{"formula": "ordered InTe0.5Se0.5", "sg": "R3m, rhombohedral", "case": "2D slab, thickness 1 layer", "xc": "PBE+D3", "cleaving energy [J/m^2]": 0.3}
{"formula": "BiSb3O4Br4", "case": "2D slab", "xc": "LDA", "remark": "doubtful", "ionization energy [eV]": 6.9}
{"formula": "1T-SnSe2", "sg": "P-3m1, trigonal", "case": "neutral interstitial Cu, Se-rich environment, 27 atoms per supercell", "xc": "LDA", "defect formation enthalpy ΔH_f [eV]": 0.3}
{"formula": "Li2Mg(100)", "sg": "Cmcm, orthorhombic", "case": "4.9 Å thick layer", "xc": "MEAM (force field)", "surface formation energy [J/m^2]": 0.4}
{"formula": "Ti3Nb2CN4", "sg": "Cm, monoclinic", "case": "W substitutional on Nb (next to 2 C and 4 N), 1 of 6 replaced", "xc": "r2SCAN", "electronic density of states near the Fermi level (within about 0.4 eV) [states/eV per atom]": 0.387}
{"formula": "B2 MgY(110)", "sg": "Pm-3m, cubic", "case": "16.1 Å thick layer", "xc": "r2SCAN", "work function [eV]": 3.7}
{"formula": "ZrTa2C3(10-10)", "sg": "P-3m1, trigonal", "case": "11.0 Å thick layer", "xc": "r2SCAN", "electronic density of states near the Fermi level (within about 0.2 eV) [states/eV per atom]": 0.257}
{"formula": "CsCl-type LiHg(110)", "case": "11.5 Å thick layer", "xc": "PBEsol", "work function [eV]": 3.8}